Simulation summary

non-crystalline In–Ga–Zn oxide with [In]:[Ga]:[Zn] = 2:1:2, O atom (bonded to 4 Zn; 3.47 Å from the defect) at an O vacancy holding one H (charge -1; as H on metal; the missing O was bonded to 1 Ga and 3 Zn; nearest metals Zn at 1.7 Å, Ga at 2.1 Å, Zn at 2.5 Å, Zn at 2.8 Å and In at 2.8 Å)
functional: DFT-r2SCAN
remark: such values missed their lab check; a learned potential made the glass; it may ionize in a larger cell; metals trap two of the electrons, and in HSE06 such forms are almost never as stable as charge +1
quadrupole coupling C_Q of ¹⁷O: 2.23 MHz
field-gradient asymmetry η: 0.68

amorphous oxide of In and Zn in the atomic ratio 1:5, O atom (bonded to 2 In and 2 Zn at 2.03 to 2.17 Å), quenched, defect-free, sample ID 4
functional: r²SCAN with semicore states
remark: such values missed their lab check; a learned potential made the glass
quadrupole coupling C_Q of ¹⁷O: 2.64 MHz

amorphous oxide of In and Zn in the atomic ratio 5:1, O atom (bonded to 3 In and 1 Zn; 3.09 Å from the defect) at an O vacancy (charge +2; the missing O was bonded to 3 In; nearest metals In at 1.9 Å, In at 2.0 Å, In at 2.2 Å, In at 3.7 Å and In at 3.9 Å)
functional: HSE06 on r²SCAN geometries
remark: such values missed their lab check; a learned potential made the glass
quadrupole coupling C_Q of ¹⁷O: -1.68 MHz

amorphous oxide of Ga and Zn in the atomic ratio 2:1, O atom (bonded to 3 Ga and 1 Zn at 1.85 to 2.34 Å), quenched, defect-free, sample ID 5
functional: LAK on r²SCAN geometries
remark: such values missed their lab check; a learned potential made the glass
quadrupole coupling C_Q of ¹⁷O: 3.10 MHz

amorphous In-Ga-Zn oxide (In:Ga:Zn = 3:1:1), O atom (bonded to 2 In, 1 Ga and 1 Zn at 1.86 to 2.22 Å), defect-free, quenched sample 6
functional: LAK on r²SCAN geometries
remark: such values missed their lab check; a learned potential made the glass
quadrupole coupling C_Q of ¹⁷O: -1.83 MHz

amorphous In-Ga oxide (In:Ga = 2:1), O atom (bonded to 3 In and 1 Ga at 2.03 to 2.31 Å), defect-free, quenched sample 6
functional: r²SCAN with semicore states
remark: such values missed their lab check; a learned potential made the glass
quadrupole coupling C_Q of ¹⁷O: 2.17 MHz

amorphous In-Ga-Zn oxide (In:Ga:Zn = 5:1:6), O atom (bonded to 2 In and 2 Zn at 1.92 to 2.31 Å), defect-free, quenched sample 7
functional: LAK on r²SCAN geometries
remark: such values missed their lab check; a learned potential made the glass
quadrupole coupling C_Q of ¹⁷O: 2.50 MHz

amorphous oxide of Ga and Zn in the atomic ratio 5:1, O atom (bonded to 3 Ga at 1.84 to 1.90 Å), quenched, defect-free, sample ID 5
functional: r²SCAN with semicore states
remark: such values missed their lab check; a learned potential made the glass
quadrupole coupling C_Q of ¹⁷O: 5.84 MHz